formula  symmetry  theory  direct absorption onset at α = 1 μm⁻¹ [eV]  computed energy difference ΔE (absorption onset minus band gap) [eV]  direct absorption onset at α = 10 μm⁻¹ [eV]  direct optical absorption coefficient α at λ = 589 nm [per μm]  theoretical maximum power conversion efficiency of a 0.5 μm thick solar cell from direct absorption [%]
Np$_{3}$MgK$_{2}$O$_{12}$  C2/m  r2SCAN shifted to the HSE06 gap  2.88  0.04  4.13  0.00  1.6
C8H10FN3O5  P21  r2SCAN+rVV10 shifted to the HSE06 gap  4.57  0.01  4.70  0.00  0.0
ZnBaSiS$_{4}$  Fdd2  r2SCAN+rVV10 shifted to the HSE06 gap  4.62  0.47  5.02  0.00  0.0
Mn$_{2}$(SO$_{4}$)$_{3}$ (manganese(III) sulfate)  C2/c  r2SCAN+U shifted to the HSE06 gap  2.98  0.15  3.19  0.00  4.8